Simulation summary

Q: What does r²SCAN give for Ta2SiGe in Pmmm?
A: The lowest optical phonon at the zone centre (negative if imaginary) is -95.03 cm⁻¹.